Simulation summary

Sr3Ga3Al8 (Immm); r2SCAN meta-GGA; V/N: 21.9 Å³ per atom
La3ScP5 (P63/mcm); r2SCAN meta-GGA; average Bader charge of La: 1.65 e; average Bader charge of Sc: 1.60 e; average Bader charge of P: -1.31 e
YCrW2O8 (P2/c); r2SCAN+U shifted to the HSE06 gap; calculated excess of the optical onset over the energy gap: 0.18 eV; direct absorption onset at α = 10 μm⁻¹: 1.36 eV; direct absorption coefficient at 589 nm: 8.8 per μm; photovoltaic efficiency limit of a 0.5 μm film from direct optical transitions: 22.9 %
Ba2SnS3F2 (Pnma); r2SCAN meta-GGA; bulk modulus: 43 GPa